## 2×1-reconstructed Si(100) with both atoms of each dimer terminated by one Cl apiece, reaction MoOCl4 → MoOCl4 (which only trades Cl with the surface, and is left with no bond to it), lateral cell area: 1.18 nm²
r²SCAN+rVV10 results
remark: the saddle covers only part of the step
Cl–Si separation at the saddle point for the bond that forms: 2.54 Å
Si–Cl separation at the saddle point for the bond that breaks: 2.20 Å
TS imaginary frequency (lower bound): 81 cm⁻¹
zero-point energy correction to the transition-state energy relative to the separated reactants: 0.00 eV